First-principles data

Crystal  System  Theory  Remark  Result
Si(100) (2×1) surface with two H per dimer, one on each dimer atom  reaction Si-H* + Hf(NEt2)4 → Si-Hf(NEt2)3* + HNEt2 (ligand exchange on a hydrogen-ended surface), cell cross-section 1.18 nm² parallel to the surface  r2SCAN+rVV10  crowded by its periodic images  d(H–N) at the TS (bond formed) 1.33 Å; d(Hf–Si) at the TS (bond formed) 4.44 Å; d(Si–H) at the TS (bond cleaved) 1.83 Å; d(Hf–N) at the TS (bond cleaved) 2.16 Å; lower bound on ν‡ (imaginary mode, absolute value) 967 1/cm
clean (100) surface of TiN  reaction PhCOOH → C7H5O2* + H* (by O-H scission, with the H going to the surface's N; PhCOOH = benzoic acid), cell footprint 1.16 nm²  r2SCAN+rVV10  a structure isn't fully relaxed  dTS(H–N) of the bond formed in the reaction 1.39 Å; dTS(O–H) of the bond cleaved in the reaction 1.17 Å; lower limit on the imaginary-mode wavenumber at the TS 1141 1/cm; ZPE correction to ETS (reference: separated reactants) -0.15 eV
hydroxylated wurtzite ZnO(0001) with 5.6×10¹⁴ cm⁻² bridging OH groups  reaction O-H* + Hf(NMe2)4 → O-Hf(NMe2)3* + HNMe2 (first ligand exchange), cell cross-section 1.08 nm² parallel to the surface  r2SCAN+rVV10  the polar slab has an unscreened field  d(H–N) at the TS (bond formed) 1.38 Å; d(Hf–O) at the TS (bond formed) 2.09 Å; d(O–H) at the TS (bond cleaved) 1.16 Å; d(Hf–N) at the TS (bond cleaved) 2.32 Å; lower bound on ν‡ (imaginary mode, absolute value) 900 1/cm
a-Si3N4 with an areal density of 4.3 per nm² for NH2 and 4.3 per nm² for NH  reaction N-H* + SiMe2(nOct)(NMe2) → N-SiMe2(nOct)* + HNMe2 (SiMe2(nOct)(NMe2) = (dimethylamino)dimethyl(octyl)silane), cell footprint 2.33 nm²  r2SCAN+rVV10  one patch of a glass that a learned potential made; the slab has a lower form  dTS(H–N) of the bond formed in the reaction 1.08 Å; dTS(Si–N) of the bond formed in the reaction 2.41 Å; dTS(N–H) of the bond cleaved in the reaction 1.67 Å; dTS(Si–N) of the bond cleaved in the reaction 1.90 Å; lower limit on the imaginary-mode wavenumber at the TS 156 1/cm; ZPE correction to ETS (reference: separated reactants) 0.07 eV
α-cristobalite SiO2(101) with 4.9 single silanols per nm²  reaction Zr-O-H* + Hf(NMe2)4 → Zr-O-Hf(NMe2)3* + HNMe2 (next cycle's ligand exchange; following O-H* + ZrCl4 → O-ZrCl3* + HCl and then O-ZrCl3* + H2O → O-ZrCl2(OH)* + HCl and then O-ZrCl2(OH)* + H2O → O-ZrCl(OH)2* + HCl and then O-ZrCl(OH)2* + H2O → O-Zr(OH)3* + HCl; the grafted Zr is bonded to one O and one OH of the surface), 1.63 nm² cell  r2SCAN+rVV10  -  d(H–N) at the TS (bond formed) 1.53 Å; d(Hf–O) at the TS (bond formed) 2.27 Å; d(O–H) at the TS (bond cleaved) 1.07 Å; d(Hf–N) at the TS (bond cleaved) 2.17 Å; lower bound on ν‡ (imaginary mode, absolute value) 189 1/cm
4H-SiC(0001), with one OH on each top Si atom  reaction O-H* + SiMe3(NMe2) → O-SiMe3* + HNMe2 (first ligand exchange), 0.98 nm² cell  r2SCAN+rVV10  on the hexagonally stacked one of this polytype's two terraces  d(H–N) at the TS (bond formed) 1.02 Å; d(Si–O) at the TS (bond formed) 1.83 Å; d(O–H) at the TS (bond cleaved) 2.38 Å; d(Si–N) at the TS (bond cleaved) 2.19 Å; lower bound on ν‡ (imaginary mode, absolute value) 75 1/cm
hydroxylated (0001) surface of α-Al2O3 with a bridging OH density of 15.3 nm⁻²  reaction O-H* + ZrCp(NMe2)3 → O-Zr(C5H5)(NMe2)2* + HNMe2 (first ligand exchange), cell cross-section 1.37 nm² parallel to the surface  r2SCAN+rVV10  -  d(H–N) at the TS (bond formed) 1.30 Å; d(Zr–O) at the TS (bond formed) 2.32 Å; d(O–H) at the TS (bond cleaved) 1.24 Å; d(Zr–N) at the TS (bond cleaved) 2.32 Å; lower bound on ν‡ (imaginary mode, absolute value) 1139 1/cm
hydroxylated rutile-phase SnO2(110) bearing 4.7 terminal and 4.7 bridging OH groups per nm²  reaction (O)2Sn(NMe2)2* + H2O → (O)2Sn(NMe2)(OH)* + HNMe2 (co-reactant's ligand exchange; following O-H* + Sn(NMe2)4 → O-Sn(NMe2)3* + HNMe2 and then O-H* + O-Sn(NMe2)3* → (O)2Sn(NMe2)2* + HNMe2; the grafted Sn is bonded to two O of the surface), cell cross-section 1.29 nm² parallel to the surface  r2SCAN+rVV10  sensitive to the slab's thickness; the starting fragment isn't quite the equation's  d(H–N) at the TS (bond formed) 1.37 Å; d(Sn–O) at the TS (bond formed) 2.24 Å; d(O–H) at the TS (bond cleaved) 1.17 Å; d(Sn–N) at the TS (bond cleaved) 2.14 Å; lower bound on ν‡ (imaginary mode, absolute value) 906 1/cm
uncovered W(110) surface  reaction N2H4 → NHNH2* + H* (dissociative adsorption), cell cross-section 1.13 nm² parallel to the surface  r2SCAN+rVV10  -  d(H–N) at the TS (bond cleaved) 1.28 Å; lower bound on ν‡ (imaginary mode, absolute value) 1204 1/cm